Computed values

formula & space group & system & functional & remark & result \\
\hline
Si & No. 227 & in compression along [110], other stresses relaxed & r2SCAN & on a coarse k-mesh that may miss the band edges & band-gap energy at the highest point of the r2SCAN stress–strain curve 0.00 eV \\
AlN (aluminum nitride) & No. 186 & ordered alloy formed by replacing 1 out of every 8 Al atoms with In, wurtzite structure, neutral Al7InN8 cell of symmetry P3m1, in shear on (10-10) along [-12-10], other stresses relaxed & r2SCAN & on a k-mesh that may miss the band edges & calculated E$_{g}$ at a shear strain of 17.5% (highest filled to lowest empty state, 0 if the solute contributes carriers) 3.13 eV; calculated E$_{g}$ at a shear strain of 21% (highest filled to lowest empty state, 0 if the solute contributes carriers) 3.05 eV; calculated E$_{g}$ at a shear strain of 22.3% (highest filled to lowest empty state, 0 if the solute contributes carriers) 3.03 eV; calculated E$_{g}$ at a shear strain of 24.5% (highest filled to lowest empty state, 0 if the solute contributes carriers) 3.02 eV; calculated E$_{g}$ at a shear strain of 28% (highest filled to lowest empty state, 0 if the solute contributes carriers) 3.10 eV \\
Ge & No. 227 & in compression along [111], other stresses relaxed & r2SCAN & on a coarse k-mesh that may miss the band edges & band-gap energy at the highest point of the r2SCAN stress–strain curve 0.00 eV \\
m-HfO$_{2}$ (112) twin boundary & - & - & HSE06 & from thin grains and few k-points, so it can be tenths of an eV off; the two grains' band edges are offset, which narrows the gap; a lower structure may exist & calculated E$_{g}$ 5.83 eV; highest occupied level relative to the bulk VBM -0.03 eV; lowest unoccupied level minus the bulk CBM 0.15 eV \\
InP & F-43m & under a constant hydrostatic pressure of 4 GPa, in tension along [100], other stresses relaxed, stress and strain counted from the hydrostatic state & HSE06 on r2SCAN geometries & past the first instability in r2SCAN; on a coarse k-mesh that may miss the band edges & band-gap energy at the highest point of the r2SCAN stress–strain curve 0.00 eV \\
C & No. 227 & under a constant hydrostatic pressure of 8 GPa, in tension along [100], other stresses relaxed, stress and strain counted from the hydrostatic state & HSE06 on r2SCAN geometries & on a coarse k-mesh that may miss the band edges & band-gap energy at the highest point of the r2SCAN stress–strain curve 0.84 eV \\
SiO$_{2}$ & No. 152 & α-quartz structure, in tension along [0001], other stresses relaxed & r2SCAN & on a k-mesh that may miss the band edges & calculated E$_{g}$ at 12.5% strain in tension 5.77 eV; calculated E$_{g}$ at 13.8% strain in tension 5.66 eV; calculated E$_{g}$ at 15% strain in tension 5.54 eV; calculated E$_{g}$ at 17.5% strain in tension 5.27 eV; calculated E$_{g}$ at 20% strain in tension 4.98 eV; calculated E$_{g}$ at 22.5% strain in tension 4.67 eV \\